- KSiIO6 (P312): r2SCAN+rVV10 density 3.91 g/cm3, atomization energy per atom 4.25 eV/atom
- Ga3Li3SiTe4S4 (P-4): DFT (r2SCAN) E_form -0.9 eV/atom
- strontium oxide (SrO) (P6_3/mmc), (11-216) face: DFT (r2SCAN) (remark: on (1 1 −2 16), C next to Sr, H to O and Sr) kinetic barrier to dissociative adsorption of CH4 gas with the r2SCAN meta-GGA 0.33 eV, Ea(CH4* dissociation, r2SCAN) 0.53 eV, r2SCAN transition-state energy for CH4 dissociation 0.33 eV
- Ra7Ba25O32 (radium barium oxide) (Pm-3m): DFT (LDA) E_form -2.8 eV/atom